Computed values

crystal; space group; case; theory; substitution energy [eV]
Hf4FeGa; P4/mcc; lead-for-gallium substitution, sublattice concentration 1/4; DFT (PBEsol); 1.08